Simulation summary

| Compound | Space group | Case | Method | Remark | Highest phonon wavenumber at q = 0 (without LO–TO splitting) [cm^-1] |
|---|---|---|---|---|---|
| NiCo2Mo3 | P-6m2 | - | HSE06 | doubtful; without LO-TO splitting | 269 |
| Cd2AgCuBa2S5 | Cm | - | HSE06 | without LO-TO splitting | 303 |
| BiAg3 | Pmmn | - | PBEsol | without LO-TO splitting | 148 |
| RbH2I | Pmmn | on the lattice of CsH2I | PBEsol | without LO-TO splitting | 4075 |
| YHBrI | P63mc | -2% uniaxial strain along [0001] | HSE06+D3 | without LO-TO splitting | 1018 |
| Ga3PSb2 | P3m1 | +4.5% shear strain between [0001] and [11-20] | PBEsol | without LO-TO splitting | 338 |
| RhAu | P-6m2 | - | MACE-MPA-0 (machine-learned potential) | without LO-TO splitting | 155 |
| ordered CdS0.5Te0.5 | I-42d | - | optPBE-vdW | without LO-TO splitting | 250 |